Calculated properties

| Compound | Symmetry | System | Functional | Remark | Result |
|---|---|---|---|---|---|
| Be-Ge co-doped wurtzite GaN with 25% Be and 25% Ge on the cation sites | - | zero pressure, single Ga$_{24}$Be$_{12}$Ge$_{12}$N$_{48}$ SQS realization, uniform (no nucleation or domain walls) switching through the layered hexagonal structure | r²SCAN+rVV10 | - | transition-state cell volume normalised by the number of cation sites 20.77 Å³; c/a ratio in the transition-state geometry 1.522; computed energy gap (at the transition state) 1.06 eV |
| beta-gallium(III) oxide | - | defect pair of a Li-for-Ga substitution and a H interstitial defect, charge -1, on the Ga site with 4 O at 1.84 to 1.87 Å, atom: O with 1 H at 0.97 Å, 2 Ga at 1.99 Å and 1 Li at 2.05 Å, 1.0 Å from the defect | HSE06 ΔSCF on r²SCAN geometries | such values missed their lab check | O 1s core-level shift relative to the same site in the perfect crystal 1.22 eV; O 1s XPS chemical shift vs. the mean of all oxygen sites in the defect-free crystal 0.98 eV |
| GaSb (F-43m) at a substitutional C doping level of 2.7×10²⁰ cm⁻³ (Ga-site dopant fraction x = 1.56%) | - | periodically arranged neutral impurities, cell dimensions from r2SCAN+rVV10 for the undoped crystal, no spin-orbit interaction | LAK on r²SCAN geometries | not checked against measurements | conduction band velocity normalized to the undoped band's at the level one electron per dopant would reach (corrected for the dopant array's band folding) 0.85; Bloch spectral weight of the unfolded CB where E$_F$ would lie if each dopant donated one electron 85 %; projection of the conduction band onto C atoms at the Fermi energy for one electron per dopant atom 2.1 %; contribution of the replaced host atom to the conduction band before doping, at the Fermi level for one electron per dopant 0.8 % |
| monoclinic HfO2 | P21/c | Ca on Hf's site next to W on Hf's site, charge 0 | r²SCAN | - | Bader partial charge q on one oxygen atom lying 3.2 Å from the defect center -1.35 e; Bader partial charge q on one oxygen atom lying 3.3 Å from the defect center -1.28 e; Bader partial charge q on one oxygen atom lying 3.5 Å from the defect center -1.34 e; Bader partial charge q on one oxygen atom lying 3.7 Å from the defect center -1.29 e; Bader partial charge q on one oxygen atom lying 4.0 Å from the defect center -1.35 e; Bader partial charge q on one hafnium atom lying 4.4 Å from the defect center 2.65 e |
| Bi3SbTe6 | R-3m | H on Te's site, an ordered alloy, on the 6c site with 3 Bi neighbours at a mean 3.07 Å, in the growth that favours it most, with chemical potentials relative to the elements of -0.71 eV for H and -0.22 eV for Te | r²SCAN+rVV10 with HSE06 band edges | not checked against measurements | formation energy at the VBM for charge state +3 2.14 eV; formation energy at the VBM for charge state +2 2.48 eV; formation energy at the VBM for charge state +1 2.04 eV; formation energy at the VBM for charge state 0 2.69 eV; formation energy at the VBM for charge state -1 3.13 eV; formation energy at the VBM for charge state -3 3.69 eV |
| wurtzite AlN with Ca on 4.17% of the cation sites and Ge on 4.17% of the cation sites | - | stress-free, one quasi-random Al44Ca2Ge2N48 cell, lowest unconstrained path found for polarization reversal in 48 formula units | r²SCAN | not checked against measurements | ferroelectric switching barrier 84.6 meV per formula unit |
| gaseous PbOCl | - | name: chlorooxolead | binary-encounter-Bethe (BEB) theory on G0W0 levels//ωB97X-D3(BJ) | not checked against measurements; too low, as an outer core shell is left out | Maxwellian electron-impact ionization rate coefficient at T$_e$ = 2 eV 2.5e-16 m³/s; Maxwellian electron-impact ionization rate coefficient at T$_e$ = 3 eV 2.2e-15 m³/s; Maxwellian electron-impact ionization rate coefficient at T$_e$ = 5 eV 1.4e-14 m³/s; Maxwellian electron-impact ionization rate coefficient at T$_e$ = 10 eV 7e-14 m³/s |
| amorphous SiO2 with 4.1 OH per nm² | - | band of the antisymmetric Si-C stretch of CH3 bonded to Si (mixed with the skeletal bend at Si bonded to two C and two O; rock of CH3 bonded to Si; one mode per cell) at the reacting site after the step O-H* + SiMe3(OEt) → O-SiMe2(OEt)* + CH4, 1.5 nm² cell | GGA-PBEsol | not checked against measurements; one small patch, and a learned potential made the glass; the product may have lower forms | infrared band strength per cell for out-of-plane polarisation 0.5 km/mol |
| ordered Ga$_{0.25}$Al$_{0.75}$P | P$\bar{4}$3m, cubic | H-for-P substitution, chemically ordered alloy | HSE | - | maximum stable charge state 2 e |
| monoclinic (P21/c) ZrO2 with Si on 3.12% of the cation sites and Ce on 3.12% of the cation sites | - | stress-free, one quasi-random Zr30SiCeO64 cell | r²SCAN+rVV10 | not checked against measurements | relative energy (polar Pca2_1 phase = 0) -28.9 meV per formula unit |
| Ti$_2$CN | I4$_1$/amd, tetragonal | Y diffusion by exchange with a vacancy, ordered compound, not a random alloy, X_Ti–V_Ti pair (X = migrating atom) | PBEsol on r²SCAN geometries | not checked against measurements | impurity–vacancy binding energy (positive if attractive) 0.09 eV |
| In at the coincidence interface of Cu(001) with TiN(001) | - | one solute atom per 0.83 nm², matched at 13:9 surface cells, rotated by 33.7°, TiN strained by 1.5% and 1.5% | r²SCAN | this method missed its lab check; an idealized interface, with no sites tried inside the TiN | Rice-Wang strengthening energy per solute atom (positive = strengthening, negative = embrittling), solute remaining on the Cu surface -0.61 eV; change in ideal work of separation per area, solute remaining on the Cu surface -0.12 J/m² |
| interstitial oxygen near the interface between amorphous SiO$_2$ and monolayer MoS$_2$ | - | 0.1 Å into the monolayer MoS2 from interface 1, bonded to 1 S at charge 0, bonded to 1 S at charge -2, Fermi level at the VBM of monolayer MoS2, against O2 molecules | HSE06+D3(BJ) | one site in one model; not checked against measurements | defect formation energy in charge state 0 -0.75 eV |
| O vacancy with added H near the amorphous HfO$_2$/amorphous Al$_2$O$_3$ interface | - | in the amorphous Al$_2$O$_3$, 0.9 Å away from interface 1 | TASK | one site in one model; one charge is only metastable; the glass itself may hold the carrier; the passivant doesn't stay bonded at the defect; includes a wider rearrangement of the stack; its depth differs with its charge; the same calculation in HSE06 missed its lab check | ε(+2/+1) − E$_{VBM}$, a-HfO$_2$ -0.38 eV |
| OH_ad on the NiSi(111) facet terminated by both Ni and Si and already bearing O adatoms at an areal density of 13.0 nm⁻² | - | periodic surface cell of 1.16 square nanometres | rev-vdW-DF2 | the surface itself rearranges; the layer rearranges into a lower form than its reference; an adsorbed state may be short-lived; the layer has a lower arrangement that the search missed; may include a further rebuilding of the surface | shortest O–Si bond length between adsorbate and surface 1.62 angstrom; d_O–H of the adsorbed species 0.97 angstrom |
| cubic SiC (3C, F-43m) with 6.25% of the silicon atoms replaced by oxygen (3.0×10²¹ cm⁻³) | - | periodic impurities in the neutral charge state, lattice vectors from r2SCAN before doping, defect point group C$_{2v}$, SOC off | r²SCAN | not checked against measurements; other states lie between the host-like edges | computed lowest unoccupied minus highest occupied band energy in the doped supercell over the k-point set 0.659 eV |
| bixbyite indium(III) oxide | - | Os-for-In substitution, charge +2, spin 3/2, on the In site with 6 O at a mean 2.18 Å, about S6 symmetry, nucleus: O with 4 In at 2.16 to 2.21 Å, 4.49 Å from the atom with the most spin, mean of 6 alike | HSE | - | Fermi contact hyperfine coupling a$_{iso}$ of ¹⁷O -0.28 MHz; electron–nuclear dipolar coupling constant T for ¹⁷O (A∥ = A$_{iso}$ + 2T) -0.18 MHz; ¹⁷O quadrupole coupling constant 0.99 MHz; electric field gradient asymmetry parameter 0.56; spin-up minus spin-down electron count in the atom's Voronoi cell 0.003 electrons; atomic p spin population ρ$_p$ (PAW sphere) 0.002 electrons |
| single W adatom on the Os(0001) surface | - | - | GGA-PBEsol | the same calculation in r2SCAN+rVV10 missed its lab check on barriers | adatom migration barrier for hopping in the most favourable direction 0.702 eV |
| a-Si$_3$N$_4$ with F and NH (rearranged structure) | - | one impact of a neutral 50 eV Ar atom, incident at 55° from the normal, on a line that passes 0.90 Å from H 0.7 Å above the top and 0.89 Å from N at the top, slab at 0 K | r²SCAN molecular dynamics | not checked against measurements; one trajectory, not a mean; a learned potential made the glass | number of bonds of the slab remaining broken among retained atoms, after relaxation 0.00 |
| 4H-SiC | P63mc | interstitial Zn, 4H polytype, neutral, averaged over directions | r²SCAN + T-matrix and Boltzmann transport | this method missed its lab check | defect concentration for a 10% reduction in lattice thermal conductivity at 300 K 2.5e+18 cm^-3; defect concentration for a 50% reduction in lattice thermal conductivity at 300 K 4.2e+19 cm^-3 |
| amorphous oxide with a metal composition of In:Ga:Zn = 1:2:1 | - | O atom (bonded to 1 In, 1 Ga and 1 Zn; 3.17 Å from the defect) at an O vacancy (charge 0; the missing O was bonded to 1 In and 2 Ga; nearest metals Ga at 1.6 Å, Ga at 1.6 Å, In at 2.9 Å, Ga at 3.1 Å and Zn at 3.1 Å) | r²SCAN | such values missed their lab check; a learned potential made the glass | ¹⁷O C_Q 5.30 MHz; quadrupolar asymmetry parameter η$_Q$ 0.60 |
| amorphous In-Zn mixed oxide with a molar In-to-Zn ratio of 1:3 | - | Zn atom (bonded to 4 O; 3.14 Å from the defect) at an O vacancy with one H 3.4 Å away (charge -1; as H on metal; the missing O was bonded to 4 Zn; the metals nearest to the vacant site are In at 1.8 Å, Zn at 1.9 Å, Zn at 1.9 Å, Zn at 2.7 Å and Zn at 3.1 Å) | r²SCAN | not checked against measurements; a learned potential made the glass; it may ionize in a larger cell; metals trap two of the electrons, and in HSE06 such forms are almost never as stable as charge +1; without the cell's charged background, about 0.2 eV higher per unit of positive charge; with the core hole its sign may differ | initial-state Zn 1s core-level binding energy shift relative to the Zn average in the defect-free film -0.28 eV; initial-state Zn 1s core-level binding energy shift relative to the same atom in the defect-free structure 0.19 eV |
| initially clean (100) surface of MgO after 5.7 O per nm² have each been replaced by 2 Cl | - | in-plane supercell area: 1.41 nm2 | r²SCAN+rVV10 | a rebuilt layer, which a real surface needn't reach | number of broken back bonds per cell 6 |
| reaction 1/2 [ScCl3]2(g) + 5/2 SiH2I2(g) → ScSi(s) + 3/2 SiCl2(g) + 5/2 H2(g) + 5 I(g) | - | - | ωB97M(2) with measured sublimation enthalpies and rev-vdW-DF2's formation energy of the solid | the same calculation in ωB97M-V missed its lab check | ΔH$_r$ at 298 K 12.09 eV |